Computed values

r2SCAN+rVV10 gives the band of the bend of OH bonded to Hf and Si (mixed with the Si-O stretch of OH bonded to Si; bend of OH bonded to Si; 2 modes per cell) at the reacting site before the step Hf-O-H* + Hf(NMe2)4 → Hf-O-Hf(NMe2)3* + HNMe2 (earlier: HfCl4 binds at O-H and loses Cl as HCl, then H2O replaces the grafted group's Cl with OH, releasing HCl (three times)) on α-cristobalite SiO2(101) surface with 4.9 single silanol groups per nm² (1.6 nm² cell) (remark: such values missed their lab check in r2SCAN+rVV10) a harmonic wavenumber of the lowest mode in the band of 996 1/cm, a harmonic wave number of the uppermost mode in the band of 1015 1/cm, a harmonic vibrational wavenumber for light polarised along the surface normal of 996 1/cm and a harmonic IR band position for light polarized parallel to the surface of 1005 1/cm.
RPBE on rescaled r2SCAN geometries predicts that the Si_Ru + C_i defect complex in ruthenium [#194] (96-site supercell) (remark: not checked against measurements; the interaction reaches far, so further shells and periodic images may matter; only an order of magnitude, with no vibrational entropy) has a log10 of the equilibrium association constant K = [XY]/([X][Y]) in dilute solution at 100 °C (pair and free-solute concentrations per host atom) of 2.5 and a log10 of the equilibrium association constant K = [XY]/([X][Y]) in dilute solution at 400 °C (pair and free-solute concentrations per host atom) of 1.9.
r2SCAN predicts that the Si-Mg pair (Si_N–Mg_Si) in beta-silicon nitride [#176] (charge -1, C1 symmetry, atom: the defect's Mg, with 4 N as neighbours) (remark: the structure may be metastable in r2SCAN) has a single-atom spring constant k_max along the stiffest direction with all other atoms clamped of 22.2 eV/Å², a middle eigenvalue of the on-site force-constant matrix with all other atoms held fixed of 21.8 eV/Å² and an on-site IFC (softest axis, other atoms fixed) of 5.42 eV/Å².
r2SCAN predicts that the Te-Au pair (Te_Si–Au_Si) in silicon-I (in its lowest form at each charge) has a lowest eigenvalue of the elastic dipole tensor in charge state -1, with the Fermi level at the VBM (positive for lattice expansion) of 8.7 eV, a middle of the three eigenvalues of the elastic dipole P, charge state q = -1, Fermi level pinned at the VBM, P > 0 for expansion of 10.2 eV and an elastic dipole tensor, max. principal value (q = -1, EF at VBM, > 0 for expansion) of 10.2 eV.